Within r2SCAN+rVV10//rev-vdW-DF2, the decomposition of surface-bound CH$_3$OH to surface-bound CH$_3$O and H on Mo(321) with 1.2 coadsorbed C$_6$H$_6$ per nm² (1.67 nm² cell) (remark: the same calculation in rev-vdW-DF2 missed its lab check on clean surfaces' barriers; any barrier to entering the layer is left out) is found to have a transition-state energy relative to the gas-phase reactant of -0.72 eV.